Simulation summary

Crystal; Space group; System; Method; Remark; Result
Ga3SbN4; Amm2; -; DFT-PBEsol; -; calculated band gap 0.00 eV
CuNi3Sn2Bi; Cm; +2% uniaxial strain along [001]; revTPSS; -; D(E) averaged from about 0.2 eV below to about 0.2 eV above EF 0.519 states/eV per atom
ordered PtRuGe0.5Si0.5; R3m; -; SevenNet-l3i5 (machine-learned potential); without LO-TO splitting; highest phonon wavenumber at q = 0 (without LO–TO splitting) 388 cm⁻¹
marcasite-type ruthenium diarsenide; -; -; HSE03; -; calculated lowest direct bandgap 1.279 eV
GeBi2Te4; -; 2D sheet, +1.6% in-plane uniaxial strain perpendicular to the shortest lattice vector; GLLB-SC; -; conduction-band effective mass 0.13 m₀
intermetallic Ti3Fe5; Im-3m; -; PW91; -; magnetization M 0.54 μB/atom
Ca2OF2; Cmmm; on the lattice of Sr2OF2; DFT-PBEsol; -; calculated band gap 2.88 eV
PbGe2C; P3m1; P = 2 GPa; DFT (LDA); -; cell volume per atom 18.1 Å³ per atom